Simulation summary

Formula, Symmetry, System, Method, Result
YCu3O8Se2Cl, Pmmn, -, "harmonic phonons (r2SCAN+U, with PBEsol+U's Born charges)", lowest optical phonon at Γ (negative if imaginary) by r2SCAN+U -3 cm⁻¹; highest phonon at Γ without the LO shift by r2SCAN+U 830 cm⁻¹; lowest phonon among the waves that double the cell (negative if imaginary) by r2SCAN+U -8 cm⁻¹; top of the phonon spectrum by r2SCAN+U 834 cm⁻¹
Ba2MnTiO6, Fm-3m, element: Ba, "harmonic phonons (r2SCAN+U, with PBEsol+U's Born charges)", "lowest optical phonon at Γ (negative if imaginary) by r2SCAN+U -84 cm⁻¹; highest phonon at Γ without the LO shift by r2SCAN+U 706 cm⁻¹; lowest phonon among the waves that double the cell (negative if imaginary) by r2SCAN+U -63 cm⁻¹; most imaginary phonon (negative, or 0 if there is none) by r2SCAN+U -84 cm⁻¹; top of the phonon spectrum by r2SCAN+U 706 cm⁻¹"
V3ScO9, C2/c, -, "r2SCAN+U, harmonic", "lowest optical phonon at Γ (negative if imaginary) by r2SCAN+U 34 cm⁻¹; highest phonon at Γ without the LO shift by r2SCAN+U 1037 cm⁻¹; lowest phonon among the waves that double the cell (negative if imaginary) by r2SCAN+U 17 cm⁻¹; most imaginary phonon (negative, or 0 if there is none) by r2SCAN+U 0 cm⁻¹; top of the phonon spectrum by r2SCAN+U 1046 cm⁻¹; mean phonon frequency by r2SCAN+U 405 cm⁻¹"
BaY2CoO5, Pnma, -, "harmonic phonons (r2SCAN+U, with PBEsol+U's Born charges)", "lowest optical phonon at Γ (negative if imaginary) by r2SCAN+U -120 cm⁻¹; highest phonon at Γ without the LO shift by r2SCAN+U 603 cm⁻¹; lowest phonon among the waves that double the cell (negative if imaginary) by r2SCAN+U -115 cm⁻¹; most imaginary phonon (negative, or 0 if there is none) by r2SCAN+U -120 cm⁻¹; top of the phonon spectrum by r2SCAN+U 611 cm⁻¹"
MgNi4O8, R-3m, -, "harmonic phonons (r2SCAN+U, with PBEsol+U's Born charges)", "lowest optical phonon at Γ (negative if imaginary) by r2SCAN+U 182 cm⁻¹; highest phonon at Γ without the LO shift by r2SCAN+U 661 cm⁻¹; lowest phonon among the waves that double the cell (negative if imaginary) by r2SCAN+U 67 cm⁻¹; most imaginary phonon (negative, or 0 if there is none) by r2SCAN+U 0 cm⁻¹; top of the phonon spectrum by r2SCAN+U 683 cm⁻¹; mean phonon frequency by r2SCAN+U 442 cm⁻¹"
VAl2O5, Cmcm, -, "harmonic phonons (r2SCAN+U, with PBEsol+U's Born charges)", "lowest optical phonon at Γ (negative if imaginary) by r2SCAN+U 126 cm⁻¹; highest phonon at Γ without the LO shift by r2SCAN+U 912 cm⁻¹; lowest phonon among the waves that double the cell (negative if imaginary) by r2SCAN+U 67 cm⁻¹; most imaginary phonon (negative, or 0 if there is none) by r2SCAN+U 0 cm⁻¹; top of the phonon spectrum by r2SCAN+U 923 cm⁻¹; mean phonon frequency by r2SCAN+U 453 cm⁻¹"
NiRb2O2, I4/mmm, -, "harmonic phonons (r2SCAN+U, with PBEsol+U's Born charges)", "lowest optical phonon at Γ (negative if imaginary) by r2SCAN+U 60 cm⁻¹; highest phonon at Γ without the LO shift by r2SCAN+U 834 cm⁻¹; lowest phonon among the waves that double the cell (negative if imaginary) by r2SCAN+U 38 cm⁻¹; most imaginary phonon (negative, or 0 if there is none) by r2SCAN+U 0 cm⁻¹; top of the phonon spectrum by r2SCAN+U 887 cm⁻¹; mean phonon frequency by r2SCAN+U 210 cm⁻¹"
V6O11, P-1, -, "harmonic phonons (r2SCAN+U, with PBEsol+U's Born charges)", "lowest optical phonon at Γ (negative if imaginary) by r2SCAN+U 122 cm⁻¹; highest phonon at Γ without the LO shift by r2SCAN+U 757 cm⁻¹; lowest phonon among the waves that double the cell (negative if imaginary) by r2SCAN+U 71 cm⁻¹; most imaginary phonon (negative, or 0 if there is none) by r2SCAN+U 0 cm⁻¹; top of the phonon spectrum by r2SCAN+U 780 cm⁻¹; mean phonon frequency by r2SCAN+U 390 cm⁻¹"
melilite-type CoCa2Si2O7, -, -, "harmonic phonons (r2SCAN+U, with PBEsol+U's Born charges)", "lowest optical phonon at Γ (negative if imaginary) by r2SCAN+U 47 cm⁻¹; highest phonon at Γ without the LO shift by r2SCAN+U 1028 cm⁻¹; lowest phonon among the waves that double the cell (negative if imaginary) by r2SCAN+U -29 cm⁻¹; most imaginary phonon (negative, or 0 if there is none) by r2SCAN+U -35 cm⁻¹; top of the phonon spectrum by r2SCAN+U 1083 cm⁻¹"
Ti4Fe3CaO12, Im-3, element: Fe, "harmonic phonons (r2SCAN+U, with PBEsol+U's Born charges)", "lowest optical phonon at Γ (negative if imaginary) by r2SCAN+U -39 cm⁻¹; highest phonon at Γ without the LO shift by r2SCAN+U 748 cm⁻¹; lowest phonon among the waves that double the cell (negative if imaginary) by r2SCAN+U -18 cm⁻¹; most imaginary phonon (negative, or 0 if there is none) by r2SCAN+U -39 cm⁻¹; top of the phonon spectrum by r2SCAN+U 786 cm⁻¹"
Sr3Ti5O12, Ia-3d, -, "harmonic phonons (r2SCAN+U, with PBEsol+U's Born charges)", lowest optical phonon at Γ (negative if imaginary) by r2SCAN+U 89 cm⁻¹; mean phonon frequency by r2SCAN+U 350.7 cm⁻¹; zero-point energy by r2SCAN+U 65.2 meV per atom; highest phonon by r2SCAN+U 818 cm⁻¹
double perovskite MoMnBa2O6, -, -, "harmonic phonons (r2SCAN+U, with PBEsol+U's Born charges)", "lowest optical phonon at Γ (negative if imaginary) by r2SCAN+U 89 cm⁻¹; highest phonon at Γ without the LO shift by r2SCAN+U 775 cm⁻¹; lowest phonon among the waves that double the cell (negative if imaginary) by r2SCAN+U 79 cm⁻¹; most imaginary phonon (negative, or 0 if there is none) by r2SCAN+U 0 cm⁻¹; top of the phonon spectrum by r2SCAN+U 775 cm⁻¹; mean phonon frequency by r2SCAN+U 289 cm⁻¹"
SrNi4O8, R-3m, -, "harmonic phonons (r2SCAN+U, with PBEsol+U's Born charges)", "lowest optical phonon at Γ (negative if imaginary) by r2SCAN+U 93 cm⁻¹; highest phonon at Γ without the LO shift by r2SCAN+U 653 cm⁻¹; lowest phonon among the waves that double the cell (negative if imaginary) by r2SCAN+U 46 cm⁻¹; most imaginary phonon (negative, or 0 if there is none) by r2SCAN+U 0 cm⁻¹; top of the phonon spectrum by r2SCAN+U 672 cm⁻¹; mean phonon frequency by r2SCAN+U 417 cm⁻¹"
NbTiCrO6, P42nm, -, "harmonic phonons (r2SCAN+U, with PBEsol+U's Born charges)", "lowest optical phonon at Γ (negative if imaginary) by r2SCAN+U -57 cm⁻¹; highest phonon at Γ without the LO shift by r2SCAN+U 826 cm⁻¹; lowest phonon among the waves that double the cell (negative if imaginary) by r2SCAN+U -63 cm⁻¹; most imaginary phonon (negative, or 0 if there is none) by r2SCAN+U -63 cm⁻¹; top of the phonon spectrum by r2SCAN+U 826 cm⁻¹"
V2SrO5, Pmmn, -, "harmonic phonons (r2SCAN+U, with PBEsol+U's Born charges)", "lowest optical phonon at Γ (negative if imaginary) by r2SCAN+U 82 cm⁻¹; highest phonon at Γ without the LO shift by r2SCAN+U 946 cm⁻¹; lowest phonon among the waves that double the cell (negative if imaginary) by r2SCAN+U 32 cm⁻¹; most imaginary phonon (negative, or 0 if there is none) by r2SCAN+U 0 cm⁻¹; top of the phonon spectrum by r2SCAN+U 1006 cm⁻¹; mean phonon frequency by r2SCAN+U 382 cm⁻¹"
CuMnVO4, Cmcm, element: Cu, "harmonic phonons (r2SCAN+U, with PBEsol+U's Born charges)", "lowest optical phonon at Γ (negative if imaginary) by r2SCAN+U 50 cm⁻¹; highest phonon at Γ without the LO shift by r2SCAN+U 832 cm⁻¹; lowest phonon among the waves that double the cell (negative if imaginary) by r2SCAN+U 44 cm⁻¹; most imaginary phonon (negative, or 0 if there is none) by r2SCAN+U 0 cm⁻¹; top of the phonon spectrum by r2SCAN+U 873 cm⁻¹; mean phonon frequency by r2SCAN+U 336 cm⁻¹"
CrCu6O8, Fm-3m, element: Cr, "harmonic phonons (r2SCAN+U, with PBEsol+U's Born charges)", "lowest optical phonon at Γ (negative if imaginary) by r2SCAN+U 101 cm⁻¹; highest phonon at Γ without the LO shift by r2SCAN+U 642 cm⁻¹; lowest phonon among the waves that double the cell (negative if imaginary) by r2SCAN+U 74 cm⁻¹; most imaginary phonon (negative, or 0 if there is none) by r2SCAN+U 0 cm⁻¹; top of the phonon spectrum by r2SCAN+U 662 cm⁻¹; mean phonon frequency by r2SCAN+U 365 cm⁻¹"
W2ZnCuO8, P1, -, "harmonic phonons (r2SCAN+U, with PBEsol+U's Born charges)", lowest optical phonon at Γ (negative if imaginary) by r2SCAN+U 83 cm⁻¹; mean phonon frequency by r2SCAN+U 381 cm⁻¹; zero-point energy by r2SCAN+U 70.8 meV per atom; top of the phonon spectrum by r2SCAN+U 924 cm⁻¹; harmonic heat capacity per volume at 298 K by r2SCAN+U 2.781 MJ/(m³·K)
Ni2SiP4O14, C2/c, -, "harmonic phonons (r2SCAN+U, with PBEsol+U's Born charges)", "lowest optical phonon at Γ (negative if imaginary) by r2SCAN+U 56 cm⁻¹; highest phonon at Γ without the LO shift by r2SCAN+U 1273 cm⁻¹; lowest phonon among the waves that double the cell (negative if imaginary) by r2SCAN+U 42 cm⁻¹; most imaginary phonon (negative, or 0 if there is none) by r2SCAN+U 0 cm⁻¹; top of the phonon spectrum by r2SCAN+U 1313 cm⁻¹; mean phonon frequency by r2SCAN+U 534 cm⁻¹"
Sr2Pb2CuFeO6, Pnc2, -, "harmonic phonons (r2SCAN+U, with PBEsol+U's Born charges)", "lowest optical phonon at Γ (negative if imaginary) by r2SCAN+U 46 cm⁻¹; highest phonon at Γ without the LO shift by r2SCAN+U 721 cm⁻¹; lowest phonon among the waves that double the cell (negative if imaginary) by r2SCAN+U 16 cm⁻¹; most imaginary phonon (negative, or 0 if there is none) by r2SCAN+U 0 cm⁻¹; top of the phonon spectrum by r2SCAN+U 724 cm⁻¹; mean phonon frequency by r2SCAN+U 246 cm⁻¹"
VO, Pmmn, -, "harmonic phonons (r2SCAN+U, with PBEsol+U's Born charges)", "lowest optical phonon at Γ (negative if imaginary) by r2SCAN+U 197 cm⁻¹; highest phonon at Γ without the LO shift by r2SCAN+U 472 cm⁻¹; lowest phonon among the waves that double the cell (negative if imaginary) by r2SCAN+U 137 cm⁻¹; most imaginary phonon (negative, or 0 if there is none) by r2SCAN+U 0 cm⁻¹; top of the phonon spectrum by r2SCAN+U 613 cm⁻¹; mean phonon frequency by r2SCAN+U 347 cm⁻¹"
rhombohedral FeF3, -, -, "harmonic phonons (r2SCAN+U, with PBEsol+U's Born charges)", "lowest optical phonon at Γ (negative if imaginary) by r2SCAN+U 111 cm⁻¹; highest phonon at Γ without the LO shift by r2SCAN+U 633 cm⁻¹; lowest phonon among the waves that double the cell (negative if imaginary) by r2SCAN+U 71 cm⁻¹; most imaginary phonon (negative, or 0 if there is none) by r2SCAN+U 0 cm⁻¹; top of the phonon spectrum by r2SCAN+U 661 cm⁻¹; mean phonon frequency by r2SCAN+U 294 cm⁻¹"
Fe4O5, Cmcm, -, "harmonic phonons (r2SCAN+U, with PBEsol+U's Born charges)", "lowest optical phonon at Γ (negative if imaginary) by r2SCAN+U 45 cm⁻¹; highest phonon at Γ without the LO shift by r2SCAN+U 606 cm⁻¹; lowest phonon among the waves that double the cell (negative if imaginary) by r2SCAN+U 29 cm⁻¹; most imaginary phonon (negative, or 0 if there is none) by r2SCAN+U 0 cm⁻¹; top of the phonon spectrum by r2SCAN+U 617 cm⁻¹; mean phonon frequency by r2SCAN+U 322 cm⁻¹"